DFT results

Within r2SCAN+U, monoclinic CoAgF4 (#14) is found to have a valence-band separation Ev1 − Ev2 within the VBM spin channel of 0.14 eV. Within r2SCAN+rVV10, hexagonal HfCs6S4 (#186) is found to have an occupation n_5p per Cs atom of 6.0, a centre of gravity of the occupied Cs 5p states with respect to the Fermi energy of -11.35 eV, an occupation n_5d per Hf atom of 2.8, an occupation n_3p per S atom of 5.0 and a centre of gravity of the occupied S 3p states with respect to the Fermi energy of -4.48 eV.